Computed values

## awaruite (Ni3Fe), Al(Fe), 1 of 8 replaced
PBEsol+DMFT results
largest lasting moment of a d shell in the paramagnet: 2.584 μB
largest instantaneous moment of a d shell: 2.792 μB

## Sr3RuC4 (space group C2/m, monoclinic)
TM results
density of states within about 0.2 eV of the Fermi level: 0.150 states/eV per atom

## InSn2Te4(110) (space group I-42d, tetragonal), 3.7-Å-thick slab
WC results
remark: doubtful: it includes the strain energy of another functional's geometry
surface energy: 0.4 J/m2

## Ta6Mo5Co (space group Immm, orthorhombic)
EAM (force field) results
shear modulus (Hill average): 75.61 GPa
Young's modulus (Hill average): 201.4 GPa
Poisson's ratio (Hill average): 0.332
longitudinal speed of sound in a polycrystal: 4.692 km/s
transverse speed of sound in a polycrystal: 2.353 km/s
elastic Debye temperature: 308.9 K

## Rb3AuBr2 (space group I4/mmm, tetragonal), Cs(Rb) (next to 4 Au and 2 Br), 1 of 15 replaced
GGA-PBEsol results
substitution energy: -0.1 eV

## MgZr2N3 (space group Pnma)
PET-MAD-S 1.6 (machine-learned potential) results
lowest optical phonon at the zone centre (negative if imaginary): 112.3 cm⁻¹

## MgLa3Bi5 (space group P63/mcm, hexagonal), Pb(Bi) (8-fold site), 1 of 20 replaced
r²SCAN results
substitution energy: 0.4 eV

## La2AlSi(100) (space group P21/m, monoclinic), 17.5-Å-thick slab
PET-MAD-S 1.6 (machine-learned potential) results
surface energy: 1.1 J/m2

## NbTa3C2 (space group C2/m)
LDA results
remark: doubtful: it includes the strain energy of another functional's geometry
formation energy: -0.6 eV/atom

## infinite-layer CaCuO2, Cd(Cu), 6.25% Cd substitution
LDA+U results
density of states within about 0.4 eV of the Fermi level: 0.165 states/eV per atom

## SrLa2(10-11) (space group P-3m1, trigonal), 18.6-Å-thick slab
GGA-PBEsol results
theoretical band gap: 0.0 eV

## Ag (space group Fm-3m), Pt substituting for Ag, 12.5% Pt
r²SCAN results
lattice constant a: 4.076 Å
mean distance from the doped site to its 12 nearest neighbours: 2.882 Å
change in volume per atom: -2.135 %